First-principles data

| crystal | space group | case | theory | remark | result |
|---|---|---|---|---|---|
| Hf3Ti5Co4Au4 | Cm | - | r2SCAN | - | volume 16.2 Å³ per atom |
| PbSn<sub>2</sub>Se<sub>2</sub>Te | P3m1 | (11-20) slab, film thickness 6.5 Å | HSE06 | - | electron affinity 3.86 eV |
| Ga<sub>6</sub>AlP<sub>6</sub>As | R3m | neutral V<sub>Ga</sub> (site 3 of 6), 42-atom cell, chemical potentials of the pure elements | vdW-DF2 | doubtful: it includes the strain energy of another functional's geometry | formation energy 2.85 eV |
| SnGeO<sub>3</sub> | R-3 | 2D slab, 1L | MS-B86bl | - | ionization potential 5.64 eV |
| PtNi<sub>2</sub> | C2/m | (1 0 0) slab, film thickness 15.4 Å | r2SCAN | - | theoretical band gap 0.00 eV |
| La3Pd2Au3 | Cmcm | (010) surface, 10.5 Å film | HISS | - | work function 2.84 eV |
| SrPdNiAl<sub>5</sub> | Imm2 | (1 0 0) slab, film thickness 10.1 Å | PET-OMat-S (machine-learned potential) | - | surface energy 1.11 J/m² |
| calcium fluoride | P-62m | neutral H<sub>i</sub>, 27-atom host supercell | r²SCAN+D3(BJ) | - | net spin moment of the cell 1 μB; largest spin moment on one atom 0.441 μB |